Computed values

[r2SCAN+U+rVV10] CsTiCl3 (space group C2/m): NN Ti–Cl separation = 2.54 Å, NN Cs–Cl separation = 3.60 Å
[r²SCAN] NdSbO4 (space group P21/c): NN Sb–O separation = 1.94 Å, NN Nd–O separation = 2.32 Å